crystal; case; theory; remark; distance from Cl to As (the nearest As) [Å]; distance from Cl to Ga (the nearest Ga) [Å]; distance from Cl to As (the 2nd nearest As) [Å]; distance from Cl to Ga (the 2nd to 3rd nearest Ga) [Å]
zinc-blende gallium arsenide; interstitial chlorine, q = +1; DFT-PBEsol; from a small supercell, whose images affect the defect strongly; 2.27; 2.31; 2.88; 3.09